First-principles data

formula	symmetry	theory	result
BaAuP	P6<sub>3</sub>/mmc	r2SCAN+rVV10	surface energy of the most stable facet and termination 0.76 J m-2; Φ (lowest-energy face, lowest-energy termination) 2.90 eV
La2C2Cl	C2/c	r2SCAN+rVV10	surface energy of the most stable facet and termination 0.64 J m-2
La2C2O	P4/nmm	r2SCAN+rVV10	surface energy of the most stable facet and termination 0.68 J m-2; Φ (lowest-energy face, lowest-energy termination) 2.78 eV
BaMo2As2	I4/mmm	r²SCAN	surface energy of the most stable facet and termination 0.64 J m-2; Φ (lowest-energy face, lowest-energy termination) 1.84 eV
BaAuSb	P6<sub>3</sub>/mmc	r2SCAN+rVV10	surface energy of the most stable facet and termination 0.68 J m-2
La3C2O2	I4/mmm	r2SCAN+rVV10	surface energy of the most stable facet and termination 0.79 J m-2; Φ (lowest-energy face, lowest-energy termination) 2.21 eV